Simulation summary

At the r2SCAN level, Ba2Sc2Ag2S4TeSe (Amm2) (remark: doubtful: the cell and its end members may not have kept one structure) shows an enthalpy of mixing ΔH_mix from the Cmcm end members BaScAgS2Se and BaScAgS2Te of 7.065 meV atom⁻¹.